A neutral Sb-on-Ga antisite in zinc-blende GaSb (space group F-43m) (32-atom cell, Ga-rich) was studied in DFT-PBE, where its defect formation energy equals 1.98 eV.
Al2WMo3 (space group P2/m, #10) was studied in SevenNet-0 (machine-learned potential), where its mean atomic volume equals 15.8 Å³/atom.
A neutral Ta vacancy defect (v_{Ta}) (10-fold site) in Ta3TiSi8 (space group C222, #21) (relative to the pure elements, supercell of 24 atoms) was studied in DFT-r2SCAN, where its defect formation energy equals 3.30 eV.
The (001) facet of SnGe2O6 (space group C2/c, #15) (slab thickness = 7.9 Å) was studied in LAK (remark: doubtful: it includes the strain energy of another functional's geometry), where its surface energy per unit area equals 1.49 J/m².
The (10-10) facet of Pt2Al3 (space group P-3m1, #164) (slab thickness = 10.9 Å) was studied in rSCAN, where its D(E) averaged from about 0.2 eV below to about 0.2 eV above EF equals 0.253 states/eV per atom.
Within r2SCAN+D4, the (110) facet of CsCl-type MgAu (slab thickness = 18.7 Å) is found to have a D(E) averaged from about 0.2 eV below to about 0.2 eV above EF of 0.310 states/eV per atom.
Within rev-vdW-DF2, Si2GeC (space group P-4m2) is found to have a D(E) averaged from about 0.4 eV below to about 0.4 eV above EF of 0.147 states/eV per atom.
Within RPBE, the (110) facet of GeSiO4 (space group C222_1, #20) (slab thickness = 5.1 Å) is found to have a computed lowest direct bandgap of 4.447 eV.